First-principles data

F1 O15 V8 (Pmm2) | r2SCAN+U | energy of formation: -2.51 eV per atom
NO2F (P-1) | r2SCAN+rVV10 | energy of formation: -0.53 eV per atom
Ge1 Mg2 S3 (P-3m1) | HSE06+D3 | energy of formation: -1.17 eV per atom
ordered LiZnIn₀.₅Ga₀.₅P₂ (P3m1) | HSE06 hybrid DFT | energy of formation: -0.49 eV per atom
Cu3 Ge4 Mg4 Zn1 (P-43m) | r2SCAN+rVV10 | energy of formation: -0.14 eV per atom
Lu3 Pt4 (R-3) | r2SCAN meta-GGA | energy of formation: -1.32 eV per atom
Ba2LaAgHf4O12 (Pm) | r2SCAN meta-GGA | energy of formation: -3.41 eV per atom
Al1 P1 Se4 (I-4) | r2SCAN meta-GGA | energy of formation: -0.48 eV per atom
F2 Mg3 O10 S6 Si4 W3 (Cm) | r2SCAN+rVV10 | energy of formation: -2.47 eV per atom
Ga1 Sn7 (P-43m) | r2SCAN meta-GGA | energy of formation: 0.03 eV per atom
Al2 Hf1 N4 Zn1 (Pmn2₁) | r2SCAN meta-GGA | energy of formation: -1.34 eV per atom
Cu3CoRh2O6 (C2/m) | r2SCAN+U | energy of formation: -0.93 eV per atom
Ca1 Li1 Mg1 P1 Te1 (P3m1) | r2SCAN meta-GGA | energy of formation: -1.27 eV per atom
In5GaSn (Pbcm) | r2SCAN meta-GGA | energy of formation: 0.04 eV per atom
Cd1 Ge1 Rb2 Te6 Zn2 (P2₁2₁2₁) | r2SCAN meta-GGA | energy of formation: -0.61 eV per atom
CaAlN (P4/nmm) | r2SCAN meta-GGA | energy of formation: -0.94 eV per atom
TaCuP2 (I-42d) | r2SCAN meta-GGA | energy of formation: -0.13 eV per atom
Sc5Zr2NbP8 (R3m) | r2SCAN meta-GGA | energy of formation: -1.53 eV per atom
C1 Cl2 Hf2 (P-3m1) | r2SCAN meta-GGA | energy of formation: -1.67 eV per atom
tetragonal perovskite TiSnO₃ | r2SCAN meta-GGA | energy of formation: -2.46 eV per atom
bismuth magnesium titanate (Bi₂MgTiO₆) (P2₁/c) | HSE06 hybrid DFT | energy of formation: -2.05 eV per atom
SiP (P-3c1) | r2SCAN+rVV10 | energy of formation: -0.16 eV per atom [experiment: SiP (Cmc21): formation enthalpy = -61.9 kJ/mol (298 K)]
ordered Na₀.₂Li₀.₈F (Immm) | r2SCAN meta-GGA | energy of formation: -3.10 eV per atom
I1 La2 Ni2 (P-6m2) | r2SCAN meta-GGA | energy of formation: -0.78 eV per atom